DFT results

- Na2S5(110) (Pnma) grown on WSe2(0001) (P6_3/mmc): r2SCAN+rVV10 work of separation per unit area 0.197 J m-2, shortest film–substrate distance 3.03 angstrom, interfacial dipole shift -0.192 eV
- P-3m1 NiTe2(0001) on F-43m SiC(110): r2SCAN+rVV10 (remark: this method failed a lab check: work of separation) work of separation per unit area 1.02 J m-2
- P63/mmc MoS2(0001) on P41212 SiO2(101): r2SCAN+rVV10 work of separation per unit area 0.418 J m-2, shortest film–substrate distance 1.61 angstrom, interfacial dipole shift -1.94 eV
- Bi(01-15) (R-3m) grown on LaAsTe(101) (Pnma): r2SCAN+rVV10 (remark: this method failed a lab check: work of separation) work of separation per unit area 0.393 J m-2
- B13C2(01-12) (R-3m) grown on Ag2O3(010) (Fdd2): r2SCAN+rVV10 (remark: this method failed a lab check: work of separation) work of separation per unit area 8.52 J m-2
- Cmcm SnSe(111) on F-43m ScPdSb(110): r2SCAN+rVV10 work of separation per unit area 1.10 J m-2, shortest film–substrate distance 2.66 angstrom, interfacial dipole shift 0.125 eV
- R-3m PdCoO2(01-12) on Im-3m W(110): r2SCAN+rVV10 work of separation per unit area 3.81 J m-2, shortest film–substrate distance 1.98 angstrom, Φ(PdCoO2) − Φ(W) -0.0176 eV
- R-3m RbHoO2(0001) on Pm-3m BaSnO3(110): r2SCAN+rVV10 work of separation per unit area 0.538 J m-2, shortest film–substrate distance 2.81 angstrom, interfacial dipole shift -3.03 eV
- TbZn(110) (Pm-3m) grown on GeO2(10-11) (P3_121): r2SCAN+rVV10 (remark: this method failed a lab check: work of separation) work of separation per unit area 2.69 J m-2
- V3S(110) (I-42m) grown on BaMgF4(010) (Cmc2_1): r2SCAN+rVV10 (remark: this method failed a lab check: work of separation) work of separation per unit area 0.635 J m-2
- Pm-3n Mo3Ga(110) on Fm-3m Cu(110), fit 2: r2SCAN+rVV10 work of separation per unit area 4.22 J m-2, shortest film–substrate distance 2.53 angstrom, Φ(Mo3Ga) − Φ(Cu) -0.726 eV
- Sb2Te3(0001) (R-3m) grown on As2S3(010) (P2_1/c): r2SCAN+rVV10 work of separation per unit area 0.264 J m-2, shortest film–substrate distance 3.38 angstrom, interfacial dipole shift -0.137 eV
- SiS2(010) (Ibam) grown on Sb2Se3(100) (Pnma): r2SCAN+rVV10 work of separation per unit area 0.181 J m-2, shortest film–substrate distance 3.51 angstrom, interfacial dipole shift -0.0837 eV
- SrPd5(10-10) (P6/mmm) grown on SiC(110) (F-43m): r2SCAN+rVV10 (remark: this method failed a lab check: work of separation) work of separation per unit area 3.12 J m-2
- P42/mnm IrO2(110) on Cmcm LaRh(010): r2SCAN+rVV10 work of separation per unit area 3.34 J m-2, shortest film–substrate distance 2.31 angstrom, Φ(IrO2) − Φ(LaRh) 3.19 eV
- Pm-3m MgAg(100) on Fm-3m PbSe(100): r2SCAN+rVV10 (remark: this method failed a lab check: work of separation) work of separation per unit area 0.929 J m-2